Computed values

1. W₁₀CuAg in Immm: PET-OMat-S (machine-learned potential) bulk modulus 250 GPa
2. YNiSiN in P4/nmm: DFT (LDA) formation energy from the elements -1.36 eV per atom
3. Mg2ZnBN3 in P63/mmc: rSCAN theoretical lowest direct bandgap 1.286 eV
4. Ni₂PtAg₃Bi₆ in R3̄: DFT-PBEsol polycrystalline longitudinal sound velocity 3.221 km s⁻¹, vt (polycrystal) 1.502 km s⁻¹, Debye temperature (elastic) 178.1 K
5. Al2NP in Pmn21, -1% biaxial strain in the (001) plane: DFT-PBEsol energy relative to the unstrained structure 2.722 meV/atom, ⟨σ∥⟩ (tension positive) -2.976 GPa
6. SrIn₅ in P6/mmm, shear strain of +1.12% between the [112̄0] and [0001] directions: OFR2 theoretical energy gap 0.00 eV
7. Sr₃InO in Pm3̄m, under biaxial strain of -1% in the (001) plane: HSE03 softest optical mode frequency at q = 0 (negative if unstable) 80.95 1/cm
8. Cd4MnSe2Te3 in Imm2: DFT-HSE06 (remark: not the ground state) density 5.395 g/cm3, average nearest-neighbor distance 2.734 Å, cell parameter a 4.507 Å, b 4.508 Å, lattice parameter c 31.67 Å, ⟨d⟩ from the Mn site to its 4 NNs 2.760 Å